Calculated properties

CuBC4N4 (110) surface [P-43m, cubic] | band alignment (HSE06, as a correction to r2SCAN+rVV10) | lower of the electron and hole barriers from rutile TiO2 at the HSE06 level -0.09 eV | HSE06 hole injection barrier from rutile TiO2 -0.09 eV | CBO with respect to rutile TiO2 (HSE06, lowest-energy surface) 1.54 eV